DFT results

## CH3CH2CH2CH3/Rh(100) adsorption system
rev-vdW-DF2 results
remark: this method missed its lab check
ΔE_ads (negative for stable adsorption): -0.55 eV
ΔE_form (ref. CH4(g) and H2(g)): 1.41 eV

## pristine Ir(111) slab, band of the rock of CH3 bonded to N (the highest in wavenumber of 3 such; one mode per cell) at the reacting site after the step SiMe3* → SiMe2* + Me* (earlier: SiMe3(NMe2) dissociates at its bond to NMe2), 1.0 nm² surface cell
rev-vdW-DF2 results
remark: such values missed their lab check in r2SCAN+rVV10; the product may have lower forms
harmonic wavenumber: 1156 cm-1

## corundum (aluminum(III) oxide), complex of a Si atom occupying an Al lattice site and a native O interstitial, charge -1, C1 symmetry, local vibrational mode: the 2nd highest of 2, mostly of atoms other than the defect's Si and O
HSE06 at r2SCAN's lattice results
remark: its lab check passed, but had no case like this
harmonic frequency calculated in the 80-atom host supercell with one k-point: 966 cm-1

## α-cristobalite SiO2(101) with 4.9 single silanols per nm², reaction Ga-O-H* + GaMe3 → Ga-O-GaMe2* + CH4 (next cycle's ligand exchange; following O-H* + GaMe3 → O-GaMe2* + CH4 and then O-GaMe2* + H2O → O-GaMe(OH)* + CH4 and then O-GaMe(OH)* + H2O → O-Ga(OH)2* + CH4; the grafted Ga is bonded to one O and one OH of the surface), 1.63 nm² cell
HSE06-D3(BJ)//r2SCAN+rVV10 results
remark: r2SCAN+rVV10 missed its lab check on barriers; a higher saddle may lie on the way; a lower path may exist; the starting surface has a lower form
barrier height ΔE‡ referenced to the adsorbed reactant state: 1.09 eV
E(TS) − E(separated reactants): 0.16 eV
backward activation energy from the adsorbed product complex: 1.52 eV

## gallium monoarsenide, complex of a Ga-on-As antisite and Li at an interstitial site, charge 0, Cs but nearly C3v symmetry, local vibrational mode: the highest of 4, mainly a stretch of Ga-Li
HSE06 at r2SCAN's lattice results
harmonic frequency calculated in the 64-atom host supercell with one k-point: 404 cm-1

## BaTiO3 in the perovskite structure with 1 La and 1 N substituting for Ba and O, respectively, per 8 f.u., most stable ordering identified (Cm), optimized at zero stress
DFT (LDA) results
remark: not checked against measurements
calculated bandgap energy: 1.43 eV

## B1-phase GaN with Li occupying 8.33% and Si occupying 16.7% of cation sites, no applied stress, one SQS realization with cell contents Ga36Si8Li4N48
HSE06 on r2SCAN+rVV10 geometries results
remark: this method missed its lab check
calculated bandgap energy (counting any defect levels): 2.45 eV

## Si vacancy with added 4 H near the interface of SiO2 on the polar faces of 4H-SiC, in the 4H-SiC, 0.7 Å away from interface 1 with SiO2, Si face (0001)
DFT-HSE06 results
remark: one site in one model; its depth differs with its charge; this method missed its lab check
C-13 A_iso for the atom with the most unpaired spin in the +1 charge state: 120.6 MHz

## 4H-carborundum, complex of an Al atom occupying a Si lattice site and a Cl atom occupying a C lattice site, 4H polytype, charge state +2, Si site: 4 C neighbours at 1.88–1.89 Å, C site: 4 Si neighbours at 1.89 Å
DFT-r2SCAN results
Bader atomic charge at a single Si site (distance to defect centre: 4.4 Å): 2.74 e

## otherwise H-terminated diamond(001)-(2×1) surface, reaction H(g) + F* → HF(g) (abstraction by a radical) at a surface C atom, H on an adjacent C, 1.01 nm² surface cell
r2SCAN+rVV10 results
remark: this method missed its lab check on barriers
forward reaction barrier from the adsorbed state: 0.87 eV
apparent barrier referenced to separated reactants: 0.80 eV
backward barrier from the adsorbed products: 2.03 eV
overall activation energy, largest rise from any state to a later one, with desorption included: 0.87 eV

## In-Ga-Zn oxide (amorphous, 5:1:6 metal atomic ratio), O atom (bonded to 2 In and 2 Zn; 3.06 Å from the defect) at an O vacancy holding one H (charge +1; as H on metal; the missing O was bonded to 4 Zn; nearest metals Zn at 1.9 Å, Zn at 1.9 Å, Zn at 1.9 Å, Zn at 2.2 Å and Ga at 3.4 Å)
LAK on r2SCAN geometries results
remark: such values missed their lab check; a learned potential made the glass; the sign means little, as η is near 1
NQCC C_Q for ¹⁷O: -1.28 MHz

## aluminium nitride, complex of a S atom occupying a N lattice site and a Ti atom occupying an Al lattice site, charge +1, spin 1/2, about Cs symmetry, nucleus: N with 3 Al at 1.86 to 1.88 Å and 1 Ti at 1.99 Å, 1.99 Å from the atom with the most spin, mean of 2 alike
PBEsol on HSE06 geometries results
isotropic part of the nitrogen-14 hyperfine tensor: -2.22 MHz
nitrogen-14 anisotropic hyperfine parameter (A∥ − a)/2: 1.50 MHz
¹⁴N NQCC: -0.60 MHz
site spin magnetisation (Voronoi-cell integration): 0.031 electrons